Computed values

At the rev-vdW-DF2 level, CN adsorbed on Si-terminated HfSi(210) (axes b < c < a) shows a net Bader charge on the adsorbate of -1.53 e, a work function change on adsorption (one adsorbate per 1.07 nm²) of 0.17 eV and a highest harmonic wavenumber of the adsorbate of 1407 cm-1.

At the rev-vdW-DF2 level, cyclo[CH2CH2CH2CH2CH] adsorbed on Si/Ti-terminated C54-TiSi2(131) (axes a < b < c) shows a net Bader charge on the adsorbate of -0.66 e, a work function change on adsorption (one adsorbate per 1.11 nm²) of -0.66 eV and a highest harmonic wavenumber of the adsorbate of 2991 cm-1.

According to r2SCAN+rVV10, dicobalt hexacarbonyl tert-butylacetylene adsorbed on clean Ti(0001) (not dissociated, surface concentration 0.84E14 cm-2) (remark: partly dissociated, with a bond stretched by over 18%; may include a change of the slab's magnetic state; the slab's magnetism is unchecked; the slab's magnetism is probably much exaggerated; at best metastable, as a reacted form is lower in r2SCAN+rVV10; some Bader basins are ill defined) has a net Bader charge on the adsorbate of -7.69 e.

According to rev-vdW-DF2, CH3 adsorbed on Ni-terminated δ-Ni2Si(100) (axes b < a < c) precovered with 7.6 CH3 per nm² (supercell area of 1.05 nm²) (remark: the layer rearranges into a higher form than its reference, and a lower one may exist; the search may have missed a lower arrangement of the layer) has a net Bader charge on the adsorbate of -0.58 e, a work function change on adsorption of 0.11 eV and a highest harmonic wavenumber of the adsorbate of 3056 cm-1.

According to r2SCAN+rVV10, SiH2I2 adsorbed on bare GaN(10-10) (coverage 1.01 per nm², intact) (remark: at best metastable, as a reacted form is lower in r2SCAN+rVV10) has a net Bader charge on the adsorbate of 0.15 e and a vacuum level shift on adsorption of -1.06 eV.

According to rev-vdW-DF2, SiH2CH3 adsorbed on a silicon-terminated Mo3Si(110) slab precovered with 11.1 carbon atoms per nm² (supercell area of 1.35 nm²) (remark: the surface itself rearranges; the layer rearranges into a lower form than its reference; may include a further rebuilding of the surface) has a net Bader charge on the adsorbate of 0.21 e, a work function change on adsorption of -0.26 eV and a highest harmonic wavenumber of the adsorbate of 3023 cm-1.

At the r2SCAN+rVV10 level, Ta(NMe2)5 adsorbed on hydroxylated bixbyite In2O3(111), with 3.4 bridging OH per nm² (not dissociated, surface concentration 0.56E14 cm-2) (remark: the gap nearly closes, so it's sensitive to the cell and method; a bond of the surface opens) shows a net Bader charge on the adsorbate of 0.12 e and a vacuum level shift on adsorption of 0.25 eV.

According to rev-vdW-DF2, CH3CH(CH2)CH3 adsorbed on Al-terminated D023-ZrAl3(110) has a net Bader charge on the adsorbate of -0.75 e, a work function change on adsorption (one adsorbate per 1.47 nm²) of -0.06 eV and a highest harmonic wavenumber of the adsorbate of 3003 cm-1.

At the rev-vdW-DF2 level, SiH3CH3 adsorbed on Si-terminated NiSi2(111) with 15.6 × 10¹⁴ atoms/cm² of predeposited Si (supercell area of 1.15 nm²) shows a net Bader charge on the adsorbate of -0.03 e, a work function change on adsorption of -0.11 eV and a highest harmonic wavenumber of the adsorbate of 3024 cm-1.

At the r2SCAN+rVV10 level, O3 on vicinal-silanol-terminated α-quartz SiO2(10-10) (7.6 silanols per nm²) (not dissociated, surface concentration 0.76E14 cm-2) shows a net Bader charge on the adsorbate of -0.03 e and a vacuum level shift on adsorption of -0.14 eV.

According to rev-vdW-DF2, adsorbed Al(N(CH3)2)3F on the Al–Ru-terminated (110) surface of RuAl has a net Bader charge on the adsorbate of -0.61 e, a work function change on adsorption (one adsorbate per 1.77 nm²) of -0.44 eV and a highest harmonic wavenumber of the adsorbate of 3094 cm-1.

At the r2SCAN+rVV10 level, clean TaC(100) with adsorbed MoO2Cl2 (not dissociated, surface concentration 0.78E14 cm-2) shows a net Bader charge on the adsorbate of -1.55 e and a work function change on adsorption of 0.67 eV.

According to r2SCAN+rVV10, GaMe3 adsorbed on AlN(10-10), with one F on each top Al and one H on each top N (not dissociated, surface concentration 1.08E14 cm-2) has a net Bader charge on the adsorbate of 0.03 e and a vacuum level shift on adsorption of -0.05 eV.

According to rev-vdW-DF2, CH2CHC adsorbed on Pt(111) has a net Bader charge on the adsorbate of -0.13 e, a work function change on adsorption (one adsorbate per 1.29 nm²) of -0.51 eV and a highest harmonic wavenumber of the adsorbate of 3039 cm-1.

At the r2SCAN+rVV10 level, SiH2Cl2 adsorbed on the clean β-Si3N4(10-10) surface (not dissociated, surface concentration 0.76E14 cm-2) (remark: at best metastable, as a reacted form is lower in r2SCAN+rVV10) shows a net Bader charge on the adsorbate of 0.01 e and a vacuum level shift on adsorption of -0.58 eV.

According to rev-vdW-DF2, W(CH3)6 adsorbed on Si-terminated tetragonal WSi2(112) precovered with 4.8 I per nm² (1.24 nm² cell) has a net Bader charge on the adsorbate of -0.02 e, a work function change on adsorption of 0.08 eV and a highest harmonic wavenumber of the adsorbate of 3048 cm-1.

According to rev-vdW-DF2, CH3 adsorbed on C2H5-precovered Ru(10-15) with 5.9 C2H5 per nm² (supercell area of 1.35 nm²) (remark: the layer rearranges into a higher form than its reference, and a lower one may exist; the layer has a lower arrangement that the search missed; the search may have missed a lower arrangement of the layer) has a net Bader charge on the adsorbate of -0.27 e, a work function change on adsorption of -0.08 eV and a highest harmonic wavenumber of the adsorbate of 3007 cm-1.

At the rev-vdW-DF2 level, CH2C(CH)N adsorbed on Al/Cu-terminated η2-CuAl(001) (axes b < c < a) (remark: the surface itself rearranges) shows a net Bader charge on the adsorbate of -2.59 e, a work function change on adsorption (one adsorbate per 1.23 nm²) of 0.17 eV and a highest harmonic wavenumber of the adsorbate of 3042 cm-1.

At the rev-vdW-DF2 level, NH2 adsorbed on Ir(111) already carrying 7.8 Cl adatoms per square nanometre (supercell area of 1.03 nm²) (remark: the layer rearranges into a higher form than its reference, and a lower one may exist; the search may have missed a lower arrangement of the layer) shows a net Bader charge on the adsorbate of -0.11 e, a work function change on adsorption of -0.26 eV and a highest harmonic wavenumber of the adsorbate of 3210 cm-1.

According to rev-vdW-DF2, atomic Ir adsorbed on Al/Ir-terminated IrAl(110) precovered with 3.9 I per nm² (1.02 nm² cell) has a net Bader charge on the adsorbate of -1.03 e, a work function change on adsorption of 0.04 eV and a highest harmonic wavenumber of the adsorbate of 136 cm-1.

At the rev-vdW-DF2 level, PF2/MoSi2(110) (tetragonal phase, Mo/Si-terminated) (remark: some starts fell apart, so it may be short-lived) shows a net Bader charge on the adsorbate of -0.71 e, a work function change on adsorption (one adsorbate per 1.25 nm²) of 0.37 eV and a highest harmonic wavenumber of the adsorbate of 758 cm-1.

According to rev-vdW-DF2, ZrCp2Cl adsorbed on Si-terminated ZrSi2(021) (axes c < a < b) has a net Bader charge on the adsorbate of 0.20 e, a work function change on adsorption (one adsorbate per 1.53 nm²) of -1.05 eV and a highest harmonic wavenumber of the adsorbate of 3156 cm-1.

According to rev-vdW-DF2, CO adsorbed on (110)-oriented, Al/Co-terminated CoAl after prior adsorption of 6.6 Al(CH3) per nm² (supercell area of 0.91 nm²) has a net Bader charge on the adsorbate of -0.40 e, a work function change on adsorption of 0.07 eV and a highest harmonic wavenumber of the adsorbate of 1896 cm-1.

At the rev-vdW-DF2 level, Al(CH3)3 adsorbed on Rh(111) precovered with 11.9 Al per nm² (1.01 nm² cell) (remark: an adsorbed state may be short-lived; the search may have missed a lower arrangement of the layer) shows a net Bader charge on the adsorbate of -0.16 e, a work function change on adsorption of 0.18 eV and a highest harmonic wavenumber of the adsorbate of 3002 cm-1.

According to rev-vdW-DF2, atomic I adsorbed on Si-terminated IrSi(011) (axes b < a < c) precovered with 7.6 Si per nm² (supercell area of 1.57 nm²) (remark: the surface itself rearranges) has a net Bader charge on the adsorbate of -0.45 e, a work function change on adsorption of 0.01 eV and a highest harmonic wavenumber of the adsorbate of 133 cm-1.

At the rev-vdW-DF2 level, N2O adsorbed on Mo(110) already carrying 10.7 O adatoms per square nanometre (supercell area of 1.12 nm²) (remark: the layer rearranges into a higher form than its reference, and a lower one may exist; an adsorbed state may be short-lived; it may split as it lands; the layer has a lower arrangement that the search missed) shows a net Bader charge on the adsorbate of -1.44 e, a work function change on adsorption of 0.40 eV and a highest harmonic wavenumber of the adsorbate of 1053 cm-1.

According to rev-vdW-DF2, Al(C2H5)3 adsorbed on Al-terminated θ-CuAl2(001) precovered with 1.1 hfac per nm² (1.83 nm² cell, hfac: hexafluoroacetylacetonate) (remark: the surface itself rearranges) has a net Bader charge on the adsorbate of -0.22 e, a work function change on adsorption of 0.02 eV and a highest harmonic wavenumber of the adsorbate of 3017 cm-1.

According to r2SCAN+rVV10, AlEt3 adsorbed on fluorinated β-Ga2O3(010), with 2.9 terminal F and 8.7 bridging F per nm² (not dissociated, surface concentration 0.73E14 cm-2) (remark: partly dissociated, with a bond stretched by over 18%; the surface is metastable, as it has a lower form; at best metastable, as a reacted form is lower in r2SCAN+rVV10; a bond of the surface opens) has a net Bader charge on the adsorbate of 0.55 e and a vacuum level shift on adsorption of -1.06 eV.

According to r2SCAN+rVV10, SiH2(NHtBu)2 adsorbed on bare Cu2O(111) (not dissociated, surface concentration 0.81E14 cm-2) (remark: at best metastable, as a reacted form is lower in r2SCAN+rVV10) has a net Bader charge on the adsorbate of 0.10 e and a vacuum level shift on adsorption of -1.03 eV.

At the rev-vdW-DF2 level, Ni(acac) adsorbed on Al-terminated NiAl(100) (acac: acetylacetonate) shows a net Bader charge on the adsorbate of -3.59 e, a work function change on adsorption (one adsorbate per 1.0 nm²) of -0.28 eV and a highest harmonic wavenumber of the adsorbate of 3040 cm-1.

According to rev-vdW-DF2, I* on Si-terminated CoSi2(111) with PF3* preadsorbed at a coverage of 1.8 nm⁻² (supercell area of 1.12 nm²) has a net Bader charge on the adsorbate of -0.24 e, a work function change on adsorption of -0.18 eV and a highest harmonic wavenumber of the adsorbate of 115 cm-1.

At the r2SCAN+rVV10 level, GaEt3 adsorbed on bare GaAs(110) (not dissociated, surface concentration 0.74E14 cm-2) (remark: at best metastable, as a reacted form is lower in r2SCAN+rVV10) shows a net Bader charge on the adsorbate of -0.09 e and a vacuum level shift on adsorption of -0.22 eV.